DFT results

Sc2Cu2Zn in Immm by HISS → density of states N(E) averaged over approximately EF ± 0.2 eV 0.491 states/eV per atom
Nb2AgB6 in P6/mmm, on the lattice of MgNb2B6 by DFT (r2SCAN) → density of states N(E) averaged over approximately EF ± 0.2 eV 0.299 states/eV per atom